Computed values

free-standing HfO₂ slab (parent phase: polar orthorhombic Pca21, orientation: (011), cation layers: 6), bare slab, polar direction along c | r2SCAN+rVV10 (remark: not checked against measurements; it may have no barrier to the lower form; only metastable; the k-mesh can miss a band edge) | ionization potential E_vac − E_VBM at the positively polarized surface 5.01 eV | ionisation potential at the negatively polarised face 6.32 eV | electron affinity of the positive polar surface 1.63 eV | electron affinity (negative polarization face) 2.95 eV | calculated Eg (counting any surface states) 3.37 eV
wurtzite zinc oxide, Sn_Zn center, most stable geometry for each charge state | HSE06 (remark: not checked against measurements) | relaxation volume at charge +2, Fermi level at the top of the valence band 12.1 Å^3 | relaxation volume of the defect with charge +2, electron chemical potential at the CBM 17.3 Å^3 | strain derivative of the defect formation energy, dE_f/dε, for biaxial tension in the (001) plane, q = +2, EF at the VBM -167 meV/% | formation energy strain slope, uniaxial tension ∥ [100], q = +2, EF − E_VBM = 0 -47 meV/%
pristine CoSi₂(111) terminated by a complete Si–Co–Si triple layer, surface Si atom (bonded to 3 Co and 3 Si, and to S of the adsorbate; level with the adsorbate-free surface's top heavy atom) beside reacted H2S (split into SH (on Co and Si) and H (on Co)), 0.91 nm⁻² coverage | PBEsol ΔSCF on r2SCAN+rVV10 geometries (remark: its lab check passed, but had no case like this; other products may be lower) | Fermi-referenced Si 2p3/2 XPS binding energy calibrated to a single measured peak 99.57 eV | silicon 2p3/2 core-electron binding energy shift (ΔCEBE) from the same level in the substrate 0.00 eV
Cu–In pair (neutral atoms, isolated), lowest electronic state found, positive when In carries the partial positive charge | scalar-relativistic r2SCAN | dipole at 0.7 Å internuclear separation -1.15 D | dipole at 0.8 Å internuclear separation -0.34 D | dipole at 0.9 Å internuclear separation 0.10 D | dipole at 1 Å internuclear separation -0.45 D | dipole at 1.1 Å internuclear separation -1.04 D | dipole at 1.2 Å internuclear separation -0.90 D
bare Cu(111), surface Cu atom (bonded to 9 Cu, and to O of the adsorbate; 0.1 Å above the adsorbate-free surface's top heavy atom; one of 4 alike) beside intact adsorbed O3, coverage 1.14 per nm² | r2SCAN on r2SCAN+rVV10 geometries (remark: at best metastable, as a reacted form is lower) | Bader effective charge of copper in the ground state 0.19 e | Bader charge of Cu with the core hole (hole charge included) 0.68 e | range (max − min) of Cu 2p3/2 shifts over like atoms in the initial-state approximation 0.18 eV
ruthenium (0001) bearing a complete H adlayer in the fcc positions, surface Ru atom (bonded to 3 H and 9 Ru, and to C of the adsorbate; level with the adsorbate-free surface's top heavy atom) beside reacted C2H2 (turned into C2H3 (with H from the slab, on Ru)), 0.99 nm⁻² coverage | r2SCAN+rVV10 (remark: other products may be lower) | d_min(Ru–H) 1.91 angstrom | distance from Ru to its farthest bonded H neighbor 1.97 angstrom | shortest Ru–Ru bond length 2.59 angstrom | max. Ru-Ru bond distance 2.72 angstrom | distance from surface Ru to the bonded C atom of the adsorbate 2.30 angstrom
O at a subsurface interstitial site of the Co/Si-terminated CoSi(100) surface, 1.3 oxygen atoms per nm², in the most stable of the sites lying 2.15 to 4.3 Å under the surface | BEEF-vdW on rescaled rev-vdW-DF2 geometries (remark: the same calculation in rev-vdW-DF2 missed its lab check on pure metals) | E_rel with respect to O_ads 3.56 eV
H substituting for one Ni atom at a depth of 0.5 Å in Ni/Si-terminated NiSi(111), axes b < a < c, H sits at the side of the vacancy, whose formation is included | rev-vdW-DF2 (remark: metastable, as the impurity lies lower away from the site) | H height above the topmost atoms of the clean surface 0.18 angstrom | off-site displacement of H 1.49 angstrom | shortest H–Si distance 1.52 angstrom | net Bader charge of H -0.60 e | largest shift in a host atom's position 0.92 angstrom
amorphous oxide with a metal composition of In:Ga:Zn = 3:1:1, O atom (bonded to 3 In and 1 Ga; 3.36 Å from the defect) at interstitial H (charge +1; as a hydroxyl; nearest metals In at 2.4 Å, In at 2.8 Å, Zn at 2.8 Å, In at 2.8 Å and In at 2.9 Å) | HSE06 on r2SCAN geometries (remark: such values missed their lab check; a learned potential made the glass) | ¹⁷O QCC (C_Q) 1.73 MHz
gas-phase reaction Al(CH3)3 + SiH(NH2)3 → AlH(CH3)2 + Si(CH3)(NH2)3, second reactant: a molecular model of a hydride on nitride; surface modeled: silicon nitride | ωB97X-D3(BJ) | length of the first reactant's aluminum–carbon bond undergoing reaction 1.96 angstrom | first-reactant Mayer bond order for the Al–C bond that undergoes reaction 1.05 | first reactant's Hirshfeld charge on aluminum 0.59 e | second reactant's reacting Si–H bond length 1.49 angstrom | Mayer's bond order for the reacting silicon-hydrogen bond in the second-listed reactant 0.95 | Hirshfeld (stockholder) charge of silicon in the second reactant 0.42 e
free-standing Hf₀.₅Zr₀.₅O₂ slab (parent phase: polar orthorhombic Pca21, orientation: (001), cation layers: 6), polar axis c, Hf and Zr in alternate planes, with 1 × (3 O replaced by 2 N) on each face per 26 Å² cell, faces named by its polarization as cut | HSE06 on r2SCAN+rVV10 geometries (remark: not checked against measurements; the film left that phase as it relaxed, and what it became depends on the search; the k-mesh can miss a band edge) | ionization potential E_vac − E_VBM at the positively polarized surface 7.24 eV | ionisation potential at the negatively polarised face 7.01 eV | electron affinity of the positive polar surface 2.94 eV | electron affinity (negative polarization face) 2.71 eV | calculated Eg (counting any surface states) 4.30 eV
pristine InP (110) facet, surface In atom (bonded to 3 P, and to O of the adsorbate; 0.5 Å below the adsorbate-free surface's top heavy atom) beside intact adsorbed MeOH, 0.68 nm⁻² coverage | PBEsol ΔSCF on r2SCAN+rVV10 geometries (remark: its lab check passed, but had no case like this; its calibration, in a metal, may not carry over) | In 3d5/2 core ionization energy (relative to the vacuum level of the surface with no adsorbate, calibrated using one experimental peak) 449.23 eV